formula; space group; case; theory; remark; work function [eV]; expt.
trigonal Te; P3121; (0001) surface, 8.0 Å film; GGA-PBEsol; -; 4.99; Te (hexagonal, P3121): work function 4.95 eV
HfSeTe; -; As substituting for Te in a sheet, doped with 25% arsenic; GGA-PBE; doubtful; 5.38; -
PbGe5; C2/m; (110) surface, 8.0 Å film; GGA-PBE; -; 4.32; -
B1 NbC (001) surface; -; film 13.5 angstroms in thickness; GGA-PBEsol; -; 3.78; NbC (Fm-3m): work function 4.02 eV (298 K)
FeF2; P42/mnm; (001) surface, 7.1 Å film; GGA-PBEsol; not the ground state; 4.15; -
body-centered cubic Mo (111) surface; -; film 4.5 angstroms in thickness; GGA-PBE; doubtful; 3.90; work function 4.36 eV (bcc, single crystal, (111) face)
SrZn2Ag; P4/mmm; (110) surface, 7.3 Å film; RPBE; -; 2.91; -
Bi2Se; P-3m1; (10-10) surface, 10.8 Å film; GGA-PBEsol; -; 4.21; -
rutile VO2 (100) surface; P42/mnm, tetragonal; film 11.3 angstroms in thickness; GGA-PBEsol; -; 5.79; VO2 (P21/c): work function 4.81 eV
L10 NiCo (110) surface; -; film 8.6 angstroms in thickness; GGA-PBEsol; -; 4.89; -
2H-NbS2; P63/mmc; sheet, 1 layer; r²SCAN+D3(BJ); -; 6.23; -
Ga4Te2SeS; -; Ge substituting for Ga (next to 1 Ga, 1 S and 2 Te) in a sheet, 6.25% Ge; GGA-PBEsol; -; 4.06; -
AlY2Si2 (100) surface; Immm, orthorhombic; film 4.1 angstroms in thickness; r²SCAN; -; 3.50; -
PdTe2; -; (10-10)-oriented slab, approximately 11 Å thick; r²SCAN; -; 4.95; -
MoTiC2 (11-20) surface; R-3m, rhombohedral; film 6.1 angstroms in thickness; LDA; -; 4.44; -
WNbS2Te2; -; Ta substituting for Nb in a sheet, doped with 25% tantalum; rSCAN; doubtful; 4.95; -